First-principles data

aqueous protolytic equilibrium [Pd(C3H4N2)(H2O)3]²⁺ ⇄ [Pd(C3H4N2)(OH)(H2O)2]⁺ + H⁺, ligand, in any protonation state: imidazole | ωB97M-V/SMD//B3LYP-D4 with 12 explicit outer waters plus a DLPNO-CCSD(T) correction found without them (remark: the same calculation in ωB97M-V/SMD missed its lab check; the method's mean absolute error on like measurements is 1.9 log units; a structure keeps a stray imaginary mode) | acid ionization constant (pK_a) at 25 °C: 3.3
hydroxylated monoclinic HfO2(-111), with 2.3 terminal OH and 2.3 bridging OH per nm², reacted HCl (split into Cl (on Hf) and H (on O)), coverage 0.76 per nm² | r²SCAN on r²SCAN+rVV10 geometries (remark: other products may be lower) | vacuum level with the adsorbate relative to that of the adsorbate-free surface: 0.24 eV
(001) silicon with a nitrided SiO2 dielectric, Si atom (bonded to 2 O at 1.61 to 1.66 Å, 1 N at 1.74 Å and 1 Si at 2.36 Å; 1.1 Å into the amorphous SiO2 from the interface) in a stack | HSE06 hybrid DFT (remark: one small model of the interface) | ground-state intrinsic atomic orbital charge q_IAO of Si: 1.34 e
amorphous oxide with a metal composition of In:Ga:Zn = 1:1:2, O atom (neighbours Ga at 1.83 Å (which has 4 O), Zn at 1.91 Å (4 O), Zn at 1.94 Å (4 O), Zn at 2.50 Å (5 O)), defect-free, quenched sample 1, rearranged to a lower form, 1 eV broadening, energy scale calibrated to ZnO's measured peak | LAK with a full core hole on r²SCAN geometries (remark: not checked against measurements; a learned potential made the glass) | O K-edge XANES peak height (absolute cross section, peak 1 of 3): 1.03 Mb | σ_peak (O K-edge, 2nd of 3 peaks): 1.02 Mb | O K-edge XANES peak cross-section (peak 3 of 3): 0.38 Mb
H⁻ + BH2(NH3)⁺ ion-pair channel of gas-phase BH3(NH3) under electron impact | ωB97M-V//ωB97X-D3(BJ) (remark: not checked against measurements) | minimum energy thermochemically required for the reaction at 0 K: 9.15 eV
gas-phase reaction Ir(iPr-amd)3 → Ir(iPr-amd)2 + iPr-amd, iPr-amd: N,N'-diisopropylacetamidinato | a collision-limit estimate on ωB97M-V//PBE0-D3(BJ) (remark: not checked against measurements) | log10(k∞,max/s⁻¹) at 200 °C: -11.7 | log10(k∞,max/s⁻¹) at 300 °C: -5.6 | log10(k∞,max/s⁻¹) at 400 °C: -1.3
H⁻ + C2HF3⁺ ion-pair channel of gas-phase CH2FCF2 under electron impact, parent molecule: 1,1,2-trifluoroethyl radical | B2GP-PLYP-D3(BJ)//ωB97X-D3(BJ) (remark: not checked against measurements) | minimum energy thermochemically required for the reaction at 0 K: 11.23 eV
hydroxylated m-ZrO2(-111), bridging OH coverage 4.5 nm⁻², reaction [C4H11O3P]* + Ru(tmm)(CO)3 → [C4H11O3P]Ru(tmm)(CO)2* + CO (Ru(tmm)(CO)3 = tricarbonyl(trimethylenemethane)ruthenium) at a full inhibitor layer of butylphosphonic acid (bound by BuPO3H2 + OH* → PC4H10O3* + H2O; 4.5 per nm²), less one molecule per cell,, 1.33 nm² cell, gas at 10 Pa | transition-state theory on r²SCAN+rVV10 (remark: not checked against measurements; from a constrained structure, not a true saddle; the reference layer relaxed to a lower form; with estimated vibrations) | Arrhenius activation energy of the reaction from the adsorbed state at 250 °C: 2.40 eV | log10(A / s⁻¹) for the reaction from the adsorbed state at 250 °C: 13.2 | lg(k/s⁻¹) for the reaction starting from the adsorbed state, 250 °C: -9.9 | log10(k_−1/s⁻¹) for the reverse step at 250 °C: 6.8 | log10 γ (γ = reaction probability per collision) at 250 °C: -22.8
hydroxyl-terminated MgO(111) with 13.1 bridging OH groups per square nanometer, C atom (in CH3O3S; bonded to 3 H and S) of the adsorbed product of the step OH* + MeSO3H → O3SMe* + H2O, coverage 1.09 per nm² | HSE06 ΔSCF on r²SCAN+rVV10 geometries (remark: not checked against measurements; the product may have lower forms) | shift in carbon 1s binding energy from that of carbon bonded to 3 H and S in methanesulphonic acid vapour: -3.08 eV
reaction Mo(N(CH3)2)2* + H* → Mo(N(CH3)2)* + HN(CH3)2* on Mo(111) | rev-vdW-DF2 (remark: this method puts whole depositions too far uphill) | surface reaction energy ΔE, each adsorbate in its own cell: 0.69 eV
hexagonal 2H-MoS2 (P63/mmc) with Mo sites 2% occupied by V (3.7×10²⁰ dopants/cm³), bulk layered crystal, periodic array of neutral dopants, at the undoped r2SCAN+rVV10 lattice, no spin-orbit coupling | r²SCAN on r²SCAN+rVV10 geometries (remark: not checked against measurements) | energy of the conduction valley at K relative to the band edge (undoped host): 0.064 eV | change on doping in the energy of the conduction valley at K relative to the band edge: -0.012 eV
CF2CO on Ir(211) | optB88-vdW//rev-vdW-DF2 (remark: the same calculation in rev-vdW-DF2 missed its lab check) | energy of adsorption (negative = exothermic): -3.28 eV | ΔE_form (ref. H2O(g), CH4(g), HF(g), H2(g)): 3.28 eV
bare copper(111), reaction Si2Cl6 → Si2Cl5* + Cl* at a full inhibitor layer of butanethiol (bound by BuSH → C4H9S* + ½ H2; 6.1 per nm²), 1.48 nm² cell | optB88-vdW//r²SCAN+rVV10 (remark: not checked against measurements; a surface atom is drawn up, over an unknown barrier; from a constrained structure, not a true saddle; its electronic state is in doubt) | transition-state level, with the zero of energy at the separated reactants: 4.19 eV | activation barrier from the adsorbed state: 4.74 eV | transition-state energy difference between the inhibited and uninhibited surfaces (inhibited − uninhibited, each at its best site): 4.05 eV
an O vacancy holding two H in amorphous InGaZnO4 of low density (5.24 g/cm³), mean over sites | DD-PBE0 (remark: a learned potential made the glass; not checked against measurements) | ΔEr per H, empty vacancy (charge 0) + H2(g) → filled vacancy (charge 0), Fermi level at the conduction-band minimum, negative = exothermic: 0.03 eV | ΔEr per H, empty vacancy (charge +2) + H2(g) → filled vacancy (charge 0), Fermi level at the conduction-band minimum, negative = exothermic: -0.71 eV
3C-SiC, migration of the platinum interstitial, path: the lowest for long-range travel, charge 0 | HSE06 hybrid DFT (remark: not checked against measurements) | lowest eigenvalue of the saddle-point elastic dipole tensor relative to the orientation-averaged ground state (positive for lattice expansion): -13.9 eV | middle eigenvalue of ΔP = P_saddle − ⟨P_ground state⟩, with ⟨ ⟩ the average over orientations (positive for lattice expansion): -5.6 eV | largest principal value of the saddle-point elastic dipole tensor relative to the orientationally averaged ground-state dipole tensor (positive for lattice expansion): 24.1 eV
H2S on the α-cristobalite SiO2(101) facet with 4.9 F atoms per nm², coverage 0.61 per nm², intact | r²SCAN+rVV10 | energy cost of deforming the surface to its adsorbed geometry: 0.01 eV | E(adsorbate in adsorbed geometry) − E(relaxed free adsorbate): 0.00 eV | ΔE_int of the deformed adsorbate and slab: -0.26 eV | nonlocal dispersion component of E_ads: -0.11 eV | adsorption ΔZPE: 0.03 eV | highest-frequency harmonic mode of the adsorbate: 2709 cm^-1
single C atom inserted into amorphous WSi2, mean over cells, at the most stable site | r2SCAN meta-GGA (remark: a learned potential made the glass) | distance from C to the nearest host atom: 1.91 Å | coordination number of C: 5
HF adsorbed on β-Si3N4(10-10) with 4.5 NH2 and 4.5 NH per nm², coverage 0.76 per nm², intact | r²SCAN+rVV10 | energy cost of deforming the surface to its adsorbed geometry: 0.24 eV | E(adsorbate in adsorbed geometry) − E(relaxed free adsorbate): 0.34 eV | ΔE_int of the deformed adsorbate and slab: -1.45 eV | nonlocal dispersion component of E_ads: -0.08 eV | adsorption ΔZPE: 0.05 eV | highest-frequency harmonic mode of the adsorbate: 1894 cm^-1
Cl adatom on Si-terminated CoSi2(111) (fluorite structure), one per surface cell, cut with its top layer 0.77 Å above the next (Co) layer, 147 Å² surface cell | r2SCAN meta-GGA | average Co-Cl bonding distance, added atoms to substrate atoms: 2.41 Å | average Si-Cl bonding distance, added atoms to substrate atoms: 2.16 Å
gaseous CH2CHO⁻, singlet, anion of: vinoxy radical | ωB97X-D3(BJ) | net Hirshfeld charge on the CH2 fragment: -0.40 e | net Hirshfeld charge on the CH fragment: -0.12 e | net atomic charge of oxygen in the Hirshfeld scheme: -0.49 e
surface reaction Mo(NH2)Br4(ads) → Mo(NH)Br4(ads) + H(ads) on the Mo/N-terminated (001) plane of β-Mo2N | RPBE//rev-vdW-DF2 (remark: this method puts whole depositions too far uphill) | surface reaction energy ΔE, each adsorbate in its own cell: 0.09 eV
bare W(100) slab, one impact of a neutral 15 eV He atom, incident along the normal, on a line that passes 1.29 Å from W at the top and 1.64 Å from W at the top, slab at 0 K, depths below the host's highest atom, negative above it | r²SCAN molecular dynamics (remark: one trajectory, not a mean) | E_kin,slab(t = 0.5 fs): 0.00 eV | E_kin,slab(t = 2.9 fs): 0.00 eV | E_kin,slab(t = 5.4 fs): 0.00 eV | E_kin,slab(t = 7.8 fs): 0.00 eV | E_kin,slab(t = 10.5 fs): 0.01 eV | E_kin,slab(t = 13.7 fs): 0.12 eV
first transition state in the aqueous cleavage of the Sn-O bond of Sn(CH3)(OH)2-OSn(OH)2CH3 (a cluster model of a tin-oxo resist) by two HF, 3 further explicit waters, etchant at 1 mol/L, its parts already together, a path on which the metal first binds the new group; at this point: Sn-F forms | B3LYP-D4/C-PCM | length of the Sn–O bond to the leaving group: 2.072 Å | modulus of the imaginary frequency ωi: 54 cm^-1 | length of the forming Sn–F bond: 3.094 Å | angle of the bond being formed to the leaving-group bond: 84 °
CsCl-structure NiAl(100) (Al-terminated) with one Si_ads per cell, 131 Å² surface cell | r2SCAN meta-GGA | average Al-Si bonding distance, added atoms to substrate atoms: 2.50 Å
clean GaN(000-1) with a 2×2 Ga-adatom reconstruction, reaction N2H4(g) → N2H3* + H* (dissociative adsorption; N2H3 goes to the Ga adatom and H to the N rest atom) at an adatom and the nearest rest atom (bare Ga and bare N), 1.05 nm² cell | HSE06-D3(BJ)//r²SCAN+rVV10 (remark: r2SCAN+rVV10 missed its lab check on barriers) | activation energy from the adsorbed state: 0.45 eV | ΔE‡ measured from the infinitely separated reactants: -1.45 eV | barrier for the reverse reaction: 1.56 eV
gaseous W(CO)3(NH3), name: amminetricarbonyltungsten | ωB97M-V//ωB97X-D3(BJ) | W 5d character of the orbital vacated on vertical ionization: 65 % | O 2p character of the orbital vacated on vertical ionization: 21 % | C 2p character of the orbital vacated on vertical ionization: 11 % | r.m.s. radius of the orbital that loses an electron on vertical ionisation: 1.8 Å
gaseous Ti(NMe2)2(OH)2, name: bis(dimethylamido)dihydroxotitanium | r²SCAN-D4//ωB97X-D3(BJ) (remark: not checked against measurements) | ionisation energy (vertical): 7.50 eV | adiabatic ionization potential: 6.69 eV | AEA: 0.04 eV | VDE of the anion: 0.52 eV
Ge(110), with one H on each top Ge atom, band of the bend of GeH bonded to three Ge (24 modes per cell), 1.4 nm² cell | r²SCAN+rVV10 | mean harmonic wavenumber weighted by IR intensity: 560 cm^-1 | harmonic freq. (deuterated, H → D): 400 cm^-1
amorphous Ga-Zn oxide (Ga:Zn = 2:1), Ga atom (neighbours O at 1.83, 1.85, 1.85 and 1.89 Å; nearest metal Ga at 3.13 Å; 4.19 Å from the defect) at an O vacancy (charge +1; the missing O was bonded to 3 Ga; nearest metals Ga at 1.8 Å, Ga at 1.8 Å, Ga at 2.6 Å, Ga at 3.5 Å and Ga at 3.5 Å) | HSE06 on r²SCAN geometries (remark: not checked against measurements; a learned potential made the glass; this method's Ga and In couplings were 30 to 70% too small in two measured radicals; the isotropic part lacks core polarization; this form is never the stable one in HSE06) | isotropic ⁶⁹Ga hyperfine interaction A_iso: 30.5 MHz | smallest-magnitude ⁶⁹Ga A-tensor principal value: 28.8 MHz | ⁶⁹Ga hyperfine coupling Ayy (intermediate-magnitude principal value): 29.3 MHz | largest-magnitude principal component of the gallium-69 hyperfine interaction: 33.4 MHz
reaction HI* → H* + I* on Al-terminated θ-CuAl2(001) precovered with 10.9 F per nm², 1.46 nm² cell | harmonic transition-state theory on rev-vdW-DF2 (remark: this method missed its lab check on clean surfaces' barriers; the surface itself rearranges; the layer has a lower arrangement that the search missed; counts from the reactant's rearranged layer; the top may be too high, as its layer is in a higher form than the reactant's; the search may have missed a lower arrangement of the layer; may include a further rebuilding of the surface; only an estimate, as no saddle converged) | log10(k_rev/s⁻¹) at 300 °C, per site at unit coverages: -4.3
cubic BP, silicon substituting for boron, charge +1, no free-carrier scattering, 1e20 defects/cm³ | PBEsol (partly with r²SCAN force constants) + T-matrix and Boltzmann transport (remark: the same calculation in r2SCAN missed its lab check on dopants that give free carriers) | average mass-only phonon-defect scattering rate at 1.5 THz: 0.012 ns⁻¹ | average mass-only phonon-defect scattering rate at 2 THz: 0.040 ns⁻¹ | average mass-only phonon-defect scattering rate at 3 THz: 0.23 ns⁻¹ | average mass-only phonon-defect scattering rate at 4 THz: 0.92 ns⁻¹ | average mass-only phonon-defect scattering rate at 6 THz: 12 ns⁻¹ | average mass-only phonon-defect scattering rate at 8 THz: 26 ns⁻¹
the reaction Al(CH3CH(CH3)O)I* → AlI* + CH3CH(CH3)O* on Al-terminated γ-TiAl(110) | rev-vdW-DF2 (remark: this method puts whole depositions too far uphill) | surface reaction energy ΔE, each adsorbate in its own cell: 0.36 eV